Computed values

When a substrate-free ZrO$_2$ film with a thickness of 8 cation layers, cut parallel to the (011) plane of the polar Pca21 crystal (polar axis c, 1×2 cell, with 1 × (O²⁻ added on the positive face and O²⁻ taken off on the negative face) per 76 Å² cell) is calculated with r2SCAN+rVV10 (remark: not checked against measurements), the layer-averaged cation Bader charge (cation layer 7, numbered from the positive face of the polarisation) is 2.67 e and the layer-averaged cation Bader charge (cation layer 8, numbered from the positive face of the polarisation) is 2.60 e.
We ran r2SCAN+rVV10 on a free-standing (110) film of 8 cation layers cut from monoclinic (P21/c) Hf0.5Zr0.5O2 (Hf and Zr in alternate planes, with 2 × (O replaced by 2 F) on each face per 38 Å² cell) (remark: not checked against measurements) and found that its mean Bader charge of the cations in cation layer 7 from the higher-vacuum-level face is 2.69 e and its mean Bader charge of the cations in cation layer 8 from the higher-vacuum-level face is 2.69 e.
We ran r2SCAN+rVV10 on a free-standing (011) film of 8 cation layers cut from polar orthorhombic (Pca21) HfO2 (polar axis c, with 1 × (O²⁻ added on the positive face and O²⁻ taken off on the negative face) per 37 Å² cell) (remark: not checked against measurements; it may have no barrier to the lower form; only metastable) and found that its layer-averaged cation Bader charge (cation layer 7, numbered from the positive face of the polarisation) is 2.64 e and its layer-averaged cation Bader charge (cation layer 8, numbered from the positive face of the polarisation) is 2.58 e.